Within r²SCAN+rVV10, a manganese dopant on an iron site (Mn_Fe) in V2MoFe (Fm-3m) (1-in-8 replacement) is found to have a substitutional energy of -0.3 eV.

A selenium dopant on a tellurium site (SeTe) (6-fold site) in rhombohedral Bi2Te3 (R-3m) (1-in-21 replacement) was studied in HSE06+D3(BJ), where its substitutional energy equals -0.3 eV.

A sulfur dopant on an oxygen site (SO) (next to 4 La) in La2Zr2O7 (Fd-3m) (1-in-28 replacement) was studied in optB88-vdW (remark: doubtful: it includes the strain energy of another functional's geometry), where its substitutional energy equals 5.8 eV.

A bismuth dopant on a molybdenum site (BiMo) (site 1 of 2) in TaWMo2Se8 (Cm) (1-in-4 replacement) was studied in PET-OMAD-S (machine-learned potential) (remark: doubtful: it includes the strain energy of another functional's geometry), where its substitutional energy equals 4.7 eV.

A gallium dopant on an indium site (GaIn) in Ti2In (Cmcm) (1-in-12 replacement) was studied in DFT (r2SCAN), where its substitutional energy equals -0.4 eV.

A tantalum dopant on a niobium site (TaNb) (next to 12 Co, 1 Nb and 3 Pt) in Nb3Co8Pt (P3m1) (1-in-9 replacement) was studied in DFT (r2SCAN) (remark: not the ground state; doubtful), where its substitutional energy equals -0.1 eV.

A germanium dopant on an antimony site (GeSb) in RhSbSe (P213) (1-in-16 replacement) was studied in DFT (r2SCAN) (remark: doubtful), where its substitutional energy equals 1.0 eV.

Within r²SCAN+SOC, a magnesium dopant on a titanium site (MgTi) in Cu3Au-type TiPt3 (1-in-8 replacement) (remark: doubtful) is found to have a substitutional energy of 0.1 eV.

In substituting for Mg in MgRh2Al (P4/mmm) (1 in 8) was studied in hybrid DFT (HSE06), where its substitutional energy equals -0.2 eV.

Within hybrid DFT (HSE06), a platinum dopant on a silver site (PtAg) in AgTaS3 (Cmcm) (1-in-6 replacement) (remark: doubtful: it includes the strain energy of another functional's geometry) is found to have a substitutional energy of 1.2 eV.

Within hybrid DFT (HSE06), a carbon dopant on a boron site (CB) in Mg2Rh5AlB2 (P4/mbm) (1-in-8 replacement) (remark: doubtful: it includes the strain energy of another functional's geometry) is found to have a substitutional energy of 2.0 eV.

Within r²SCAN+rVV10, a zinc dopant on a nickel site (ZnNi) in Ni3CuS8 (R-3) (1-in-6 replacement) (remark: doubtful: it includes the strain energy of another functional's geometry) is found to have a substitutional energy of -1.7 eV.

Zn substituting for Ga in α-Ga2O3 (R-3c) (1 in 16) was studied in DFT (LDA) (remark: doubtful: it includes the strain energy of another functional's geometry), where its substitutional energy equals 3.1 eV.

Fe substituting for Ti in TiRh3 (Pm-3m) (1 in 8) was studied in PET-OMat-S (machine-learned potential), where its substitutional energy equals 2.7 eV.

Pt substituting for Pd in TaPd (P4/nmm) (1 in 16) was studied in optPBE-vdW (remark: doubtful: it includes the strain energy of another functional's geometry), where its substitutional energy equals -0.6 eV.

Within hybrid DFT (HSE06), a chlorine dopant on a bromine site (ClBr) (next to 3 Na and 3 Sn) in a sheet of NaSnBr3 (1-in-12 replacement) is found to have a substitutional energy of -0.2 eV.

As substituting for P in YFe2GeP (I4mm) (1 in 5) was studied in DFT (PBEsol), where its substitutional energy equals 1.1 eV.

Within hybrid DFT (HSE06), a hafnium dopant on an iridium site (HfIr) in IrN2 (P21/c) (1-in-16 replacement) (remark: doubtful: it includes the strain energy of another functional's geometry) is found to have a substitutional energy of -2.4 eV.

A beryllium dopant on a silicon site (BeSi) (site 1 of 2) in SiO2 (P-1) (1-in-12 replacement) was studied in DFT (PBEsol), where its substitutional energy equals 6.1 eV.

Within hybrid DFT (HSE06), a germanium dopant on a niobium site (GeNb) in orthorhombic perovskite KNbO3 (1-in-8 replacement) (remark: doubtful: it includes the strain energy of another functional's geometry) is found to have a substitutional energy of 7.8 eV.

Within WC, an indium dopant on a bismuth site (In_Bi) in tetragonal zircon BiVO4 (1-in-8 replacement) is found to have a substitutional energy of 0.2 eV.

Within PET-OMat-S (machine-learned potential), a copper dopant on a germanium site (CuGe) in MgGeAs2 (I-42d) (1-in-10 replacement) is found to have a substitutional energy of 1.6 eV.

A zirconium dopant on a lanthanum site (ZrLa) in LaPdSn (Pnma) (1-in-8 replacement) was studied in DFT (PBEsol), where its substitutional energy equals 1.0 eV.

Ru substituting for Fe in ZrFeZn4 (F-43m) (1 in 4) was studied in DFT (PBEsol), where its substitutional energy equals -1.3 eV.

Within hybrid DFT (HSE06), a lead dopant on a niobium site (PbNb) in beta-Nb2C (P-31m) (1-in-18 replacement) is found to have a substitutional energy of 4.8 eV.

Within optB88-vdW, Au substituting for Pd in BaPd2Cu3 (P6/mmm) (1 in 12) (remark: doubtful: it includes the strain energy of another functional's geometry) is found to have a substitutional energy of -0.1 eV.

In substituting for Cd in CsRbCd2Sb2 (P4mm) (1 in 8) was studied in DFT (LDA) (remark: doubtful: it includes the strain energy of another functional's geometry), where its substitutional energy equals 0.0 eV.

Within MACE-MPA-0+D3(BJ) (machine-learned potential), a tellurium dopant on a selenium site (TeSe) in TiSn3S6Se2 (R-3m) (1-in-4 replacement) is found to have a substitutional energy of 0.6 eV.

A bromine dopant on a sulfur site (BrS) in epsilon-In2S3 (1-in-18 replacement) was studied in hybrid DFT (HSE06) (remark: doubtful: it includes the strain energy of another functional's geometry), where its substitutional energy equals 0.6 eV.

Within revTPSS, a gallium dopant on an aluminum site (GaAl) (next to 3 Mg and 6 Y) in MgYAl (P31m) (1-in-9 replacement) (remark: doubtful: it includes the strain energy of another functional's geometry) is found to have a substitutional energy of -0.7 eV.

A gold dopant on a palladium site (AuPd) in Zr2PtPdAl2 (P-6m2) (1-in-6 replacement) was studied in r²SCAN+SOC (remark: doubtful), where its substitutional energy equals 0.1 eV.

Ir substituting for Pd (10-fold site) in Ti3Co2Pd2As4 (Pm) (1 in 6) was studied in DFT (r2SCAN), where its substitutional energy equals 0.5 eV.